First-principles data

formula & symmetry & functional & result \\
\hline
Hf3TiP4 & P3m1 & DFT-r2SCAN & unit-cell parameter a 3.625 Å; unit-cell edge length c 12.17 Å; density ρ 8.481 g/cm^3; ⟨d$_{NN}$⟩ 2.548 Å \\
Cu$_{7}$Pb & I4/mmm, No. 139 & DFT-PBEsol & formation energy per atom 0.14 eV per atom \\
ordered AgIn$_{0.25}$Ga$_{0.25}$Al$_{0.5}$S$_{2}$ & Amm2, #38 & DFT-PBEsol & absorption edge at α = 10 μm⁻¹ 2.803 eV; R at 589 nm 24.01 %; index of refraction at 589 nm 2.894; imaginary refractive index (589 nm) 0.267; index of refraction at 193 nm 2.216; imaginary refractive index (193 nm) 1.901 \\
Be2CdHgSe4 & I-42m & DFT-HSE06 & m$_{e}$* 0.16 m0 \\